Calculated properties

## Ta$_{2}$Sr$_{5}$Sb$_{2}$O$_{15}$ (P3m1)
MACE-MPA-0 (machine-learned potential) results
remark: doubtful: the cell and its end members may not have kept one structure
energy of mixing from Sr5Ta4O15 and Sr5Sb4O15 in the P-3m1 structure: -5.799 meV/atom